## parascandolaite (potassium magnesium trifluoride), -0.5% isotropic strain within the (110) plane
HSE06@PBE results
calculated direct gap E$_{g}$,dir: 9.512 eV

## SOD-magnesia, -1% isotropic strain within the (001) plane
PBE0 results
calculated band gap E$_{g}$: 5.14 eV
measured: unstrained MgO (rock-salt, Fm-3m): band gap 7.8 eV (approximate)

## tungsten disulphide, two-dimensional (2D) nanosheet, +0.75% equibiaxial in-plane strain
DFT-PBE results
elastic strain energy: 1.847 meV per atom
average in-plane stress σ$_{2D}$ (+ tensile, − compressive): 1.325 N/m

## Ag$_{2}$PdSn (space group Pm, monoclinic)
DFT-PBEsol results
atomic volume: 17.2 Å³ per atom

## TaMnB$_{2}$ (space group Amm2, orthorhombic)
DFT-PBEsol results
atomic volume: 9.7 Å³ per atom

## ordered Sn$_{0.125}$Si$_{0.875}$ (space group Pm, monoclinic), +1.5% isotropic strain within the (100) plane
HSE03 results
remark: doubtful: it includes the strain energy of another functional's geometry
elastic strain energy: 11.18 meV per atom

## Ga6AlP7 (space group R3m), +3% uniaxial strain along [11-20]
DFT-PBE results
mean strain normal to the load axis: -0.660 %

## SiZr$_{2}$TiO$_{8}$ (space group P-4m2, tetragonal)
MACE-MPA-0 (machine-learned potential) results
formation enthalpy: -2.93 eV/atom

## GaAl$_{2}$Sb$_{3}$ (space group I-4m2, tetragonal)
DFT-PBE results
conduction-band effective mass: 0.05 mₑ

## ordered AuGa$_{0.5}$Al$_{1.5}$ (space group Pmmm, orthorhombic)
PET-OMat-S (machine-learned potential) results
formation enthalpy: -0.12 eV/atom

## Pt$_{2}$Al$_{3}$ (space group P-3m1, trigonal), under 12 GPa pressure
DFT (r2SCAN) results
unit-cell parameter a: 4.117 Å
c-axis lattice parameter: 5.101 Å
mass per unit volume: 10.45 g cm⁻³
average nearest-neighbor distance ⟨d$_{NN}$⟩: 2.461 Å
d$_{min}$(Pt–first shell): 2.446 Å
distance from Pt to its farthest first-shell neighbor: 2.921 Å
measured: Pt2Al3 (Ni2Al3 type, P-3m1) at ambient pressure: a = 4.208, c = 5.172 Å; Pt2Al3 (phase not stated) at ambient pressure: density 9.862 g/cm³ (phase stable below 1794 K, X-ray)

## caesium hexafluorosilicate (space group Fm-3m, cubic), under 5 GPa pressure
DFT-PBEsol results
unit-cell parameter a: 8.362 Å
mass per unit volume: 4.634 g cm⁻³
average nearest-neighbor distance ⟨d$_{NN}$⟩: 1.989 Å

## MnFe3Ni3Co (space group Pmm2), at 6 GPa
DFT (r2SCAN) results
density of states within about 0.4 eV of the Fermi energy: 0.781 states/eV per atom
spin polarization around the Fermi energy: -63.25 %
maximum atom-resolved spin moment: 3.375 μB

## Cu6AlGa (space group Pmm2), at 5 GPa
DFT-PBEsol results
atomic volume: 11.6 Å³ per atom

## ScAl$_{3}$O$_{6}$ (space group R3, rhombohedral)
MACE-MPA-0+D3(BJ) (machine-learned potential) results
single-crystal elastic constant C44: 112.5 GPa
VRH Poisson's ratio: 0.268
isotropic aggregate V$_{P}$: 9.612 km/s
isotropic aggregate V$_{S}$: 5.415 km/s
Debye temperature (elastic): 854.3 K

## PbSn (space group R-3m, rhombohedral)
PW91 results
remark: doubtful: it includes the strain energy of another functional's geometry
relative energy vs. the I-4m2 polymorph: -55.64 meV per atom

## HfPtSi (space group Pnma, orthorhombic), +1% isotropic strain within the (001) plane
HSEsol results
calculated band gap E$_{g}$: 0.00 eV

## rubidium hexafluoroarsenate (space group R-3, rhombohedral)
PET-MAD-S 1.6 (machine-learned potential) results
formation enthalpy: -2.67 eV/atom

## defect chalcopyrite cadmium indium selenide
DFT-PBE results
relative energy vs. the I-42m polymorph: -2.77 meV per atom

## CSi$_{3}$ (space group R3m, rhombohedral), -1.2% isotropic strain within the (0001) plane
DFT-PBEsol results
remark: doubtful
elastic strain energy: 2.575 meV per atom

## ordered Hf$_{0.5}$Ti$_{0.5}$SiO$_{4}$ (space group I-4m2, tetragonal)
MACE-MPA-0 (machine-learned potential) results
single-crystal elastic constant C44: 92.73 GPa

## triiron silicide (space group Pm-3m, cubic)
PET-OMat-S (machine-learned potential) results
remark: without LO-TO splitting
highest-frequency Γ mode without LO–TO splitting: 340 1/cm

## rhombohedral BFO (space group R3c, rhombohedral), under 4.5 GPa pressure
DFT-PBE results
ΔV/V$_{0}$: -4.136 %

## Al4As3Sb (space group Cm)
RPBE+D3 results
conduction-band effective mass: 0.14 mₑ